First-principles data

* interstitial Li in amorphous Zn₂SiO₄, charge: +1, configurational average over supercells: RPA on r2SCAN's orbitals (remark: not checked against measurements; a learned potential made the glass; a lower path may be missing; from 1 of 2 cells) ΔEm relative to r2SCAN for migration 10 Å from the lowest site 0.04 eV
* hydrogen-terminated silicon (110) with one Si-H bond per top-layer atom, etch step (*Si)(*SiH)2SiH + H2O(g) → (*Si)(*SiH)2Si(OH) + H2(g) (H2O replacing H), simulation cell of 1.25 nm²: transition-state theory on r2SCAN+rVV10 (remark: this method missed its lab check on barriers) log10(r/s⁻¹) for barrier crossing per vacant site from the gas at 1 Torr and 25 °C -19.9, log10(r/s⁻¹) for barrier crossing per vacant site from the gas at 1 Torr and 250 °C -10.4, log10(r/s⁻¹) for barrier crossing per vacant site from the gas at 1 Torr and 600 °C -5.3, log10 of the rate constant in s⁻¹ for reaction from the adsorbed state at 25 °C -14.0
* single Ta atom on freestanding 1H-WS₂ monolayer with two adjacent S vacancies in the top S layer: RPBE on r2SCAN+rVV10 geometries (remark: not checked against measurements; from below, a trap on the path costs more to leave; the highest hop lies on one face, not in the crossing; assumes that the spin changes freely) through-sheet diffusion barrier from above, starting at the landing site 4.29 eV, activation energy for passing through the sheet from below, starting from the landing site 1.05 eV
* MgCu2-type Ni₂Sc, r2SCAN-relaxed structure: HSE06 + Boltzmann transport with a constant mean free path (remark: not checked against measurements) transverse orbital magnetoresistance Δρ/ρ at Bλ = 100 T nm (averaged over three axes) 2.2 %, transverse orbital magnetoresistance Δρ/ρ at Bλ = 1000 T nm (averaged over three axes) 51 %, longitudinal orbital MR (three-axis average, field × mean free path = 100 T nm) 0.90 %, longitudinal orbital MR (three-axis average, field × mean free path = 1000 T nm) 15 %
* one Li atom on free-standing monolayer 1H-MoSe2 with O in place of one Se of the upper face, where it lands from above: r2SCAN+rVV10 net atomic charge of Li from Bader analysis 0.92 e, nearest-neighbor Li–O distance 1.83 Å, nearest-neighbor Li–Se distance 2.68 Å, nearest-neighbor Li–Mo distance 2.83 Å
* gaseous Ti(OEt)⁻, triplet, anion of: ethoxotitanium: B2GP-PLYP-D3(BJ)//ωB97X-D3(BJ) (remark: the singlet is spin-contaminated, so the true gap is probably about twice this) electronic energy difference (singlet minus triplet) 0.44 eV
* the gas-phase reaction SiH3(OMe) → SiH2 + MeOH: transition-state theory on r2SCAN-D4//PBE0-D3(BJ) (remark: not checked against measurements; the saddle lies below the separated products) decadic logarithm of k∞ in s⁻¹ at a temperature of 200 °C -20.0, decadic logarithm of k∞ in s⁻¹ at a temperature of 300 °C -14.1, decadic logarithm of k∞ in s⁻¹ at a temperature of 400 °C -9.9
* hydroxylated α-Al₂O₃(0001) with 15.3 bridging OH/nm², after adsorption of 5.8 HF/nm², surface area of 1.37 nm² per cell: r2SCAN+rVV10 (remark: a rebuilt layer, which a real surface needn't reach; from a provisional projection) mean ICOHP of the intact Al–O back bonds before modification, for surface Al bonded to 1 F of the added atoms -4.78 eV, final-state average ICOHP of the unbroken back bonds to O of surface Al atoms having 1 added F neighbours -4.88 eV
* monoclinic ZrO₂(1̄11) with a bridging hydroxyl coverage of 4.5 OH/nm², reaction (O)2Zr(NEtMe)2* + H2O → (O)2Zr(NEtMe)(OH)* + HNEtMe (co-reactant's ligand exchange; following O-H* + Zr(NEtMe)4 → O-Zr(NEtMe)3* + HNEtMe and then O-H* + O-Zr(NEtMe)3* → (O)2Zr(NEtMe)2* + HNEtMe; the grafted Zr is bonded to four O of the surface), A = 1.33 nm² per surface cell: HSE06-D3(BJ)//r2SCAN+rVV10 (remark: not checked against measurements; the reference surface relaxed to a lower form) pre-reaction adsorption energy, negative when bound -1.34 eV, reaction energy from separated reactants to separated products 0.82 eV, reaction energy for the lowest-energy site found, between separated reactants and separated products -0.34 eV, reaction energy ΔE, separated reactants → adsorbed products (before desorption) -1.19 eV, product desorption energy 2.00 eV
* reaction SiClI3* → SiClI2* + I* on Si-terminated ZrSi2(021) (axes c < a < b): rev-vdW-DF2 (remark: not checked against measurements) reaction energy with each species adsorbed separately -1.75 eV
* amorphous Ga-Zn oxide (Ga:Zn = 2:1), H on metal at an O vacancy holding one H (charge -1; with two electrons trapped on metals): r2SCAN (remark: such values missed their lab check, which had only other elements; a learned potential made the glass; some sites include a lasting rearrangement of the glass; most sites are probably less stable than at charge +1) ²H C_Q magnitude (mean of 6 sites) 0.068 MHz, smallest ²H NMR quadrupolar coupling magnitude C_Q in a set of 6 sites 0.049 MHz, highest absolute value of C_Q(²H) across 6 sites 0.091 MHz, 1σ scatter of absolute ²H C_Q values over 6 sites 0.016 MHz
* Ru(101̄1) with adsorbed CCCC: rev-vdW-DF2 net atoms-in-molecules (AIM) charge of the adsorbate -1.21 e, ΔWF on adsorption, 0.93 nm² per adsorbate 0.06 eV, wavenumber of the stiffest harmonic adsorbate mode 1579 cm^-1
* gas-phase dissociative ionization e⁻ + Ta(NtBu)F → TaF + NtBu⁺ (rearranged) + 2 e⁻: B2GP-PLYP-D3(BJ)//ωB97X-D3(BJ) (remark: not checked against measurements; spin-contaminated) thermochemical threshold at 0 K 12.24 eV
* amorphous In-Ga-Zn-O (In:Ga:Zn = 2:1:1), O atom (bonded to 3 In and 1 Ga at 1.82 to 2.35 Å), no defects, quench #4: r2SCAN (remark: such values missed their lab check; a learned potential made the glass) nuclear quadrupole coupling constant C_Q of ¹⁷O -3.40 MHz, electric field gradient asymmetry parameter 0.63
* dissociation of WO₂F into WOF and O in the gas phase: PBE0-D3(BJ)//ωB97X-D3(BJ) (remark: not checked against measurements) BDE at 0 K 6.96 eV
* amorphous SiO2 with 4.1 OH per nm², reaction O-[C3H9Si]* + MoO2Br2 → O-MoO2Br* + [C3H9Si]Br at a full inhibitor layer of (dimethylamino)trimethylsilane (bound by SiMe3(NMe2) + H* → SiC3H9* + C2H7N; 2.8 per nm²), less one molecule per cell,, 1.45 nm² cell, gas at 10 Pa: transition-state theory on r2SCAN+rVV10 (remark: not checked against measurements; one patch of a glass that a learned potential made; the slab has a lower form; with estimated vibrations) lg(A/s⁻¹) for the forward reaction of the adsorbed reactant, T = 400 °C 12.7, log10 of the rate constant from the adsorbed state in s⁻¹ at 400 °C 1.3
* Sb–Pb pair (neutral atoms, isolated), lowest-energy state found, μ > 0 for Pb(δ+) polarity: scalar-relativistic r2SCAN dipole moment function μ(R) at R = 1.5 Å 0.12 D, dipole moment function μ(R) at R = 1.6 Å 0.24 D, dipole moment function μ(R) at R = 1.8 Å 0.49 D, dipole moment function μ(R) at R = 2 Å 0.79 D, dipole moment function μ(R) at R = 2.2 Å 1.15 D, dipole moment function μ(R) at R = 2.4 Å 1.56 D
* dissociation of RuCl₃(NH₂) into RuCl₂(NH₂) and Cl in the gas phase: r2SCAN-D4//ωB97X-D3(BJ) (remark: not checked against measurements) BDE at 0 K 2.90 eV
* reaction Rh(acac)(cod)* + O* → Rh(CH3C(O)CHC(CH2)O)(cod)* + OH* on Rh(111), acac: acetylacetonate, cod: 1,5-cyclooctadiene: rev-vdW-DF2 (remark: this method missed its lab check) ETS − EIS, with the reactants adsorbed separately as the initial state 1.04 eV
* the gas-phase reaction SnMe3(iPr) → SnMe3 + iPr: a collision-limit estimate on PBE0-D3(BJ) (remark: not checked against measurements) log10 of the upper limit to the high-pressure-limit rate constant (s⁻¹) at 200 °C -7.5, log10 of the upper limit to the high-pressure-limit rate constant (s⁻¹) at 300 °C -2.8, log10 of the upper limit to the high-pressure-limit rate constant (s⁻¹) at 400 °C 0.5
* nitrogen substituting for oxygen in amorphous indium gallium zinc oxide (In:Ga:Zn = 3:2:1), on the oxygen site formerly bound to gallium at 1.87 Å, zinc at 2.04 and 2.09 Å and indium at 2.10 Å, Fermi energy at the conduction band edge, with respect to ½N₂ and ½O₂: HSE06 (remark: a learned potential made the glass; not checked against measurements, and a related check on crystals missed; one site in one model; includes a lasting rearrangement of the glass) E_f (q = +1) 6.17 eV
* bare Co(0001), ordered monolayer of the phosphonic acid C11H25O3P (R-PO(OH)2 → RPO3H* + ½ H2, R = undecyl), 3.17 molecules per nm², 1 per cell: rev-vdW-DF2 (remark: not checked against measurements) ΔE_rxn per molecule (vs uncoated surface + gas, negative if favourable) -2.48 eV, ΔE_rxn per unit area (vs uncoated surface + gas, negative if exothermic) -7.9 eV/nm², work function of the bare surface 5.22 eV
* isolated system of two neutral titanium atoms, lowest electronic state found, head-on collision, vs. center-of-mass energy: scalar-relativistic r2SCAN (remark: not checked against measurements; r2SCAN's free Ti atom has a configuration that isn't the lowest in CCSD(T)) distance of closest approach r0 at E = 1 eV 1.546 Å, distance of closest approach r0 at E = 3 eV 1.470 Å, distance of closest approach r0 at E = 10 eV 1.329 Å, distance of closest approach r0 at E = 30 eV 1.147 Å, distance of closest approach r0 at E = 100 eV 0.909 Å
* gaseous Si(NMe2), name: (dimethylamido)silicon: binary-encounter-Bethe (BEB) theory on Hartree-Fock orbitals with an ωB97M-V threshold (remark: not checked against measurements) Maxwell-averaged electron ionisation rate coefficient ⟨σv⟩ at Te = 2 eV 1.4e-15 m³/s, Maxwell-averaged electron ionisation rate coefficient ⟨σv⟩ at Te = 3 eV 6.2e-15 m³/s, Maxwell-averaged electron ionisation rate coefficient ⟨σv⟩ at Te = 5 eV 2.6e-14 m³/s, Maxwell-averaged electron ionisation rate coefficient ⟨σv⟩ at Te = 10 eV 1e-13 m³/s
* amorphous InGaZnO4 (cooled at 3 K/ps), Ga atom (bonded to 4 O; 2.62 Å from the defect) at an O vacancy holding one H (charge -1; as H on metal; the missing O was bonded to 2 In and 1 Ga; nearest metals Ga at 1.7 Å, In at 1.8 Å, In at 2.2 Å, Ga at 3.3 Å and Zn at 3.5 Å): HSE06 on r2SCAN geometries (remark: such values missed their lab check; a learned potential made the glass; it may ionize in a larger cell; metals trap two of the electrons, and in HSE06 such forms are almost never as stable as charge +1) quadrupole interaction constant C_Q of the ⁷¹Ga nucleus -18.8 MHz
* H_i in a-In-Ga-Zn-O (In:Ga:Zn = 1:3:6), structure 3, 154 atoms per cell: DD-PBE0 + transition-state theory with r2SCAN prefactors (remark: a learned potential made the glass; the activation energy is too high, to judge by measurements) Arrhenius Ea of defect diffusivity D, charge +1, 100–400 °C 1.18 eV, log10 of the frequency factor D0 for diffusion in cm²/s, charge +1, 100–400 °C -1.9
* gaseous GaH(OH2), name: aquahydridogallium: binary-encounter-Bethe (BEB) theory on Hartree-Fock orbitals with an ωB97M-V threshold (remark: not checked against measurements) peak value of the total electron ionisation cross-section Q_ion 6.57 Å², electron energy at the peak of the ionisation cross section 66 eV
* dissociative attachment of a free electron to HNO₃ (gas phase, products HONO⁻ and O), parent molecule: nitric acid: r2SCAN-D4//ωB97X-D3(BJ) (remark: not checked against measurements) thermochemical threshold at 0 K 3.01 eV
* vapor-phase HI addition to WO₂Cl₂ producing WO(OH)Cl₂I: ωB97M-V//ωB97X-D3(BJ) Eckart tunnelling factor κ at 100 °C for the highest TS 2.6, Eckart tunnelling factor κ at 200 °C for the highest TS 1.8, Eckart tunnelling factor κ at 300 °C for the highest TS 1.5, Eckart tunnelling factor κ at 400 °C for the highest TS 1.3
* amorphous In-Ga-Zn-O (In:Ga:Zn = 2:3:1), In atom (bonded to 6 O at 2.03 to 2.62 Å), no defects, quench #2: HSE06 on r2SCAN geometries (remark: such values missed their lab check, which had only other elements; a learned potential made the glass) C_Q(¹¹⁵In) -274 MHz
* CH3CH2CH adsorbed on N-terminated ε-TaN(10-11): r2SCAN+rVV10//rev-vdW-DF2 (remark: the same calculation in rev-vdW-DF2 missed its lab check) formation energy ΔEf with respect to gaseous CH₄ and H₂ 1.17 eV
* w-aluminium nitride, As-on-Al substitution, charge +1, spin 1/2, about Cs symmetry, nucleus: N with 3 Al at 1.90 to 1.94 Å and 1 As at 1.94 Å, 3.32 Å from the atom with the most spin, mean of 2 alike: r2SCAN on HSE06 geometries (remark: this charge is never the stable one; in a test radical the isotropic part was over 25% off the all-electron value) isotropic part of the nitrogen-14 hyperfine tensor 61.5 MHz, nitrogen-14 anisotropic hyperfine parameter (A∥ − a)/2 7.78 MHz